* gas-phase dissociative ionization e⁻ + Ti(NEt2) → Ti + NEt2⁺ (rearranged) + 2 e⁻: CCSD(T)//ωB97X-D3(BJ) (remark: not checked against measurements; a ground state's spin is unsure) thermochemical threshold at 0 K 7.97 eV